rev-vdW-DF2 gives solid Mo(dmamp)2(NtBu)2 (molecular crystal, sp. gr. P$\bar{1}$, Z(primitive) = 2, assumed isotypic with the W analogue) an average Mo–N bond length of 1.985 Å, an average Mo–O bond length of 1.961 Å, a closest intermolecular H···H contact of 2.03 Å, a closest intermolecular C···C contact of 3.40 Å and an intermolecular d$_{min}$(C···H) of 2.86 Å.